Calculated properties

Q: What does DFT (r2SCAN) give for Co3Ni2 [R-3m, rhombohedral]?
A: The crystallographic density Dx is 9.17 g/cm³, the E_compound − E_competing phases is 31 meV atom⁻¹, the E_coh is 4.69 eV per atom and the electronic DOS g(EF) is 0.89 per eV per atom.

Q: What does r²SCAN+U give for FeLa2O6Rh [P21/c, monoclinic]?
A: The crystallographic density Dx is 7.17 g/cm³ and the E_compound − E_competing phases is -2 meV atom⁻¹.

Task: estimate the r²SCAN+rVV10 result for LiTaN2 [R-3m].
Answer: crystallographic density Dx 8.70 g/cm³, E_compound − E_competing phases 48 meV atom⁻¹ and E_coh 6.14 eV per atom

Task: estimate the DFT (r2SCAN) result for LiMgN4WY [Pc, monoclinic].
Answer: crystallographic density Dx 5.42 g/cm³ and E_coh 5.49 eV per atom

Task: estimate the DFT (r2SCAN) result for As2BaPd2 [P4/mmm, tetragonal].
Answer: crystallographic density Dx 7.44 g/cm³, E_compound − E_competing phases -11 meV atom⁻¹, E_coh 4.04 eV per atom and electronic DOS g(EF) 0.27 per eV per atom

Task: estimate the DFT (r2SCAN) result for CaH6Ni2Sr [Amm2, orthorhombic].
Answer: crystallographic density Dx 3.83 g/cm³, E_compound − E_competing phases 39 meV atom⁻¹ and E_coh 3.18 eV per atom

Task: estimate the r²SCAN+rVV10 result for Mo3NaSe2Tc3Te6 [R3, rhombohedral].
Answer: crystallographic density Dx 7.13 g/cm³, E_compound − E_competing phases -8 meV atom⁻¹ and E_coh 4.46 eV per atom

Task: estimate the DFT (r2SCAN) result for LiNi4O5 [C2/m, monoclinic].
Answer: crystallographic density Dx 6.11 g/cm³, E_compound − E_competing phases 4 meV atom⁻¹, E_coh 4.76 eV per atom and electronic DOS g(EF) 0.07 per eV per atom

Q: What does DFT (r2SCAN) give for B14Ir2W5 [P21/m, monoclinic]?
A: The crystallographic density Dx is 12.27 g/cm³, the E_compound − E_competing phases is -1 meV atom⁻¹, the E_coh is 7.05 eV per atom and the electronic DOS g(EF) is 0.19 per eV per atom.

Q: What does r²SCAN+D4 give for Ta2Zr [P-3m1, trigonal]?
A: The crystallographic density Dx is 12.92 g/cm³, the E_compound − E_competing phases is 139 meV atom⁻¹ and the electronic DOS g(EF) is 1.43 per eV per atom.

Task: estimate the r²SCAN+rVV10 result for InTe [R3m, rhombohedral].
Answer: crystallographic density Dx 5.63 g/cm³, E_compound − E_competing phases -41 meV atom⁻¹ and E_coh 3.01 eV per atom
Measurements on InTe (I4/mcm) find a density of 6.29 g/cm³ (298 K).

Task: estimate the DFT (r2SCAN) result for GaO6SbSn [P42nm, tetragonal].
Answer: crystallographic density Dx 6.70 g/cm³, E_compound − E_competing phases -6 meV atom⁻¹ and E_coh 4.68 eV per atom

Q: What does DFT (r2SCAN) give for CdNaSb [Pbca, orthorhombic]?
A: The crystallographic density Dx is 5.33 g/cm³ and the E_compound − E_competing phases is 11 meV atom⁻¹.

Task: estimate the DFT (r2SCAN) result for InO6Sc3 [Ibca, orthorhombic].
Answer: crystallographic density Dx 4.70 g/cm³, E_compound − E_competing phases 26 meV atom⁻¹ and E_coh 6.48 eV per atom

Q: What does r²SCAN+rVV10 give for Al2BiBrP2S12Sn3 [P1, triclinic]?
A: The crystallographic density Dx is 3.38 g/cm³ and the E_coh is 3.71 eV per atom.

Task: estimate the r²SCAN+rVV10 result for Hf3OS5 [P21/m].
Answer: crystallographic density Dx 6.31 g/cm³ and E_coh 6.37 eV per atom

Q: What does DFT (r2SCAN) give for CuNi6O12 [Imm2, orthorhombic]?
A: The crystallographic density Dx is 5.35 g/cm³, the E_compound − E_competing phases is 20 meV atom⁻¹, the E_coh is 4.38 eV per atom and the electronic DOS g(EF) is 0.26 per eV per atom.

Q: What does r²SCAN+U give for CuO5Zn4 [I-4, tetragonal]?
A: The crystallographic density Dx is 5.78 g/cm³.

Task: estimate the r²SCAN+rVV10 result for CsGa2KO4 [Pbca, orthorhombic].
Answer: crystallographic density Dx 4.76 g/cm³, E_compound − E_competing phases 23 meV atom⁻¹ and E_coh 4.41 eV per atom

Task: estimate the r²SCAN+rVV10 result for S3SbSc [Pnma, orthorhombic].
Answer: crystallographic density Dx 3.26 g/cm³, E_compound − E_competing phases 35 meV atom⁻¹ and E_coh 4.48 eV per atom

Q: What does DFT (r2SCAN) give for SnWMo2O8 [C2/m]?
A: The crystallographic density Dx is 7.62 g/cm³, the E_compound − E_competing phases is 25 meV atom⁻¹ and the E_coh is 5.81 eV per atom.

Q: What does r²SCAN+rVV10 give for MgCdSe4 [P21/c]?
A: The crystallographic density Dx is 5.38 g/cm³, the E_compound − E_competing phases is 9 meV atom⁻¹ and the E_coh is 3.06 eV per atom.

Task: estimate the r²SCAN+U result for Ag4MoO5 [I-4, tetragonal].
Answer: crystallographic density Dx 6.04 g/cm³ and E_compound − E_competing phases 33 meV atom⁻¹

Q: What does DFT (r2SCAN) give for MgV2O4 [I41/amd]?
A: The crystallographic density Dx is 4.27 g/cm³, the E_compound − E_competing phases is -24 meV atom⁻¹ and the E_coh is 5.97 eV per atom.
Experimentally, MgV2O4 (magnesiocoulsonite, spinel, Fd-3m) has a density of 4.31 g/cm³ (natural mineral).

Task: estimate the DFT (r2SCAN) result for B12MoNb5 [P6/mmm, hexagonal].
Answer: crystallographic density Dx 6.96 g/cm³, E_coh 6.90 eV per atom and electronic DOS g(EF) 0.378 per eV per atom

Task: estimate the DFT (r2SCAN) result for Cl2F2RaZn [Cmc21, orthorhombic].
Answer: crystallographic density Dx 5.32 g/cm³, E_compound − E_competing phases 82 meV atom⁻¹ and E_coh 3.91 eV per atom

Task: estimate the DFT (r2SCAN) result for Cs4S5Sc2 [P-1, triclinic].
Answer: crystallographic density Dx 3.20 g/cm³, E_compound − E_competing phases 34 meV atom⁻¹ and E_coh 4.09 eV per atom

Task: estimate the r²SCAN+rVV10 result for Mn3Rb2Te4 [Ibam, orthorhombic].
Answer: crystallographic density Dx 4.76 g/cm³, E_compound − E_competing phases -62 meV atom⁻¹ and E_coh 3.36 eV per atom

Task: estimate the DFT (r2SCAN) result for marcasite LiO2 [Pnnm].
Answer: crystallographic density Dx 2.41 g/cm³, E_compound − E_competing phases 40 meV atom⁻¹ and E_coh 3.41 eV per atom

Q: What does DFT (r2SCAN) give for MnRuSn [P21/m, monoclinic]?
A: The crystallographic density Dx is 9.28 g/cm³, the E_coh is 4.38 eV per atom and the electronic DOS g(EF) is 0.495 per eV per atom.

Q: What does DFT (r2SCAN) give for YCuSi [P63/mmc]?
A: The crystallographic density Dx is 5.37 g/cm³, the E_compound − E_competing phases is -67 meV atom⁻¹, the E_coh is 4.97 eV per atom and the electronic DOS g(EF) is 0.41 per eV per atom.

Q: What does DFT (r2SCAN) give for Co3S4 [Fd-3m]?
A: The crystallographic density Dx is 4.80 g/cm³, the E_compound − E_competing phases is -43 meV atom⁻¹ and the E_coh is 4.23 eV per atom.
As measured, it has a density of 4.86 g/cm³ (linneite, cubic).